{"formula": "cubic Mg1 Po1", "sg": "F-43m, cubic", "xc": "r2SCAN", "remark": "without LO-TO splitting", "highest zone-center phonon [cm-1]": 220}
{"formula": "tetragonal Ba2 In1", "sg": "I4/mcm, tetragonal", "xc": "r2SCAN", "volume [Å³/atom]": 48.9}
{"formula": "rhombohedral Br1 H3 S1", "sg": "R3m, rhombohedral", "case": "under uniaxial strain of -3% in the [1-100] direction", "xc": "BEEF-vdW", "remark": "doubtful: it relaxed to a cell whose proportions differ from the given one's by over 8%", "volume [Å³/atom]": 18.2}
{"formula": "BaSc2As2", "sg": "I4/mmm", "xc": "r2SCAN+SOC", "volume [Å³/atom]": 27.1}